Computed values

compound  symmetry  measured  theory  E<sub>form</sub> [eV per atom]
Ba<sub>3</sub>HgO<sub>20</sub>Pd<sub>4</sub>Tb<sub>8</sub>  I4/m  -  r2SCAN  -2.80
Na2FeO4  Cmcm  Na2FeO4 (phase not stated): formation enthalpy = -251 kcal/mol  r²SCAN+U  -1.31
La2HfSe5  Pnma  -  r2SCAN  -2.05
O<sub>12</sub>Pb<sub>4</sub>PtTi<sub>3</sub>  I4mm  -  r2SCAN  -2.10
AcP  Fm-3m  -  r²SCAN+rVV10  -1.75
K<sub>3</sub>LuO<sub>7</sub>Si<sub>2</sub>  P6<sub>3</sub>/mmc  -  r2SCAN  -2.93
pyrochlore O<sub>7</sub>Pt<sub>2</sub>Tl<sub>2</sub>  -  -  r²SCAN+rVV10  -0.91
BiSbCl6  R3  -  HSE06+D3  -1.01
ScWN3  R-3  -  r2SCAN  -1.10
Ac2Pd2Hg  Cmmm  -  r²SCAN+rVV10  -0.80
AlBrSe<sub>2</sub>Tl<sub>2</sub>  I-4m2  -  r²SCAN+rVV10  -0.86
Na<sub>2</sub>O<sub>3</sub>S<sub>2</sub>  Pnma  Na2O3S2 (P21/c): formation enthalpy = -1123 kJ/mol (298 K)  r2SCAN  -1.54